{"compound": "PdAg₃Au₃In₅", "space_group": "P3m1", "method": "N12", "electronic density of states near the Fermi level (within about 0.4 eV) [states/eV per atom]": 0.382}
{"compound": "kagome LuMn₆Sn₆", "space_group": "P6/mmm", "method": "DFT (PBE)", "formation energy per atom [eV per atom]": -0.11}
{"compound": "orthorhombic BeSiN₂", "space_group": "Pna2₁", "method": "r2SCAN+rVV10", "remark": "doubtful: it includes the strain energy of another functional's geometry", "formation energy per atom [eV per atom]": -1.50}
{"compound": "ordered In₀.₈Ga₀.₂N", "space_group": "I4/m", "method": "MACE-MPA-0 (machine-learned potential)", "remark": "without LO-TO splitting", "highest optical phonon frequency at Γ [cm^-1]": 490}
{"compound": "CoSc₂O", "space_group": "R3̄m", "method": "RPA@r2SCAN", "formation energy per atom [eV per atom]": -1.53}
{"compound": "MgPb₃S₃Se", "space_group": "R3m", "method": "DFT (PBEsol)", "modulus of rigidity (Hill average) [GPa]": 30.66, "E_VRH [GPa]": 78.96, "c11 [GPa]": 94.36, "c12 [GPa]": 41.14, "c13 [GPa]": 47.95}
{"compound": "Sc₅GaN₆", "space_group": "P4/mmm", "method": "r2SCAN meta-GGA", "V/N [Å3/atom]": 11.2}
{"compound": "Fe2NiB2", "space_group": "P4/mbm", "method": "DFT (PBEsol)", "B0 [GPa]": 254}
{"compound": "CaLaCo4Ge4", "space_group": "P4/mmm", "method": "PET-OMat-S (machine-learned potential)", "formation energy per atom [eV per atom]": -0.53}
{"compound": "HfSnGe₂O₈", "space_group": "C2/m", "method": "DFT (PBEsol)", "V/N [Å3/atom]": 10.9}
{"compound": "Li₃SbS₄", "space_group": "I4/mmm", "system": "at 4.5 GPa", "method": "r2SCAN meta-GGA", "remark": "doubtful: the average over energy may be far from the value at the Fermi level itself, and can even change the other way", "electronic density of states near the Fermi level (within about 0.2 eV) [states/eV per atom]": 0.431}
{"compound": "C₈H₆I₄", "space_group": "P1̄", "system": "at 6 GPa", "method": "TASK", "theoretical direct gap Eg,dir [eV]": 2.722}
{"compound": "CeNiMg₃Al", "space_group": "Cmcm", "method": "HSE06 hybrid DFT", "remark": "doubtful: it relaxed to a cell whose proportions differ from the given one's by over 8%", "net magnetic moment μ [μ_B/atom]": 0.30}
{"compound": "LaPd₆Sb", "space_group": "P4/mmm", "method": "DFT (PBEsol)", "formation energy per atom [eV per atom]": -0.58}
{"compound": "C12H36Cl12O6S6Tc3", "space_group": "P-1", "system": "at 3 GPa", "method": "BEEF-vdW", "net magnetic moment μ [μ_B/atom]": 0.12}
{"compound": "Se", "space_group": "C222₁", "system": "-3% [010] uniaxial strain, lateral dimensions fixed", "method": "DFT-LDA", "mh* (harmonic average over directions) [m0]": 0.691, "experiment": "unstrained Se (trigonal, P3121): hole mass 1.4 m_e (density-of-states)"}
{"compound": "YFeIn₅", "space_group": "P4/mmm", "method": "r2SCAN meta-GGA", "B0 [GPa]": 65}
{"compound": "Hf₂Zr₆ON", "space_group": "Fm3̄m", "method": "r2SCAN meta-GGA", "V/N [Å3/atom]": 18.7}
{"compound": "BeZn₃TeS₃", "space_group": "Ima2", "method": "r2SCAN meta-GGA", "calculated density [g/cc]": 4.390, "average nearest-neighbor distance [angstrom]": 2.269, "length of lattice vector a [angstrom]": 7.705, "b-axis lattice constant [angstrom]": 7.742, "lattice constant c [angstrom]": 10.88}
{"compound": "LuIn3", "space_group": "Pm-3m", "method": "HSE06 hybrid DFT", "electronic density of states near the Fermi level (within about 0.4 eV) [states/eV per atom]": 0.376}
{"compound": "Y₃Ru₂In", "space_group": "P4/mmm", "method": "PET-MAD-S 1.6 (machine-learned potential)", "c44 [GPa]": 43.14, "ν_VRH": 0.273, "speed of sound (longitudinal, polycrystalline) [km/s]": 4.445, "polycrystalline transverse sound velocity [km/s]": 2.486, "θD from elastic constants [K]": 295.2}
{"compound": "CaCu₂S₂", "space_group": "P3̄m1", "method": "HSE06 hybrid DFT", "formation energy per atom [eV per atom]": -1.12}
{"compound": "Cu2HgGeS2Se2", "space_group": "Fmm2", "method": "r2SCAN meta-GGA", "V/N [Å3/atom]": 21.5}
{"compound": "EuI3", "space_group": "P63/m", "method": "MACE-MPA-0 (machine-learned potential)", "remark": "doubtful: it relaxed to a cell whose proportions differ from the given one's by over 8%", "V/N [Å3/atom]": 39.6}